MACE-MPA-0 (machine-learned potential) predicts that hexagonal IrTa3Zr2 (#194) has a G_VRH of 59.55 GPa, an E_VRH of 159.1 GPa, an elastic stiffness coefficient c11 of 234.0 GPa, an elastic stiffness coefficient c12 of 103.0 GPa, an elastic stiffness coefficient c13 of 133.4 GPa and an elastic stiffness coefficient c33 of 248.4 GPa.
BEEF-vdW gives a (110) slab of tetragonal ordered Ba0.25Sr0.75S (#123) (15.2 Å film) a calculated energy band gap of 2.44 eV.
WC predicts that trigonal Ag2Mn2Se6Ti (#162) has a near-Fermi-level density of states (DOS, window half-width ≈ 0.4 eV) of 0.517 states/eV per atom, a spin polarization ratio near the Fermi energy of 53.21 % and a maximum local spin moment of 3.606 Bohr magnetons.
rSCAN gives hexagonal As2Fe3PTi3 (#174) a calculated energy band gap of 0.00 eV.
HSEsol predicts that the (010) surface of La3PtCu (C2/m) (8.1 Å film) has a WF of 2.90 eV.
r²SCAN+D3(BJ) predicts that the neutral As vacancy (VAs) (3-fold site) in rhombohedral As3Se2 (#166) (35-atom cell) has an average outward breathing displacement of the defect's nearest neighbours of 0.300 Å and a maximum atomic displacement in the host lattice of 0.605 Å.
HSEsol predicts that a (010)-oriented slab of ordered InP0.8Sb0.2 (about 11 Å thick ({110} on the underlying cubic axes)) has a calculated energy band gap of 0.93 eV.
PET-OMat-S (machine-learned potential) gives monoclinic S2SeSiY4 (#10) an incompressibility of 76 GPa.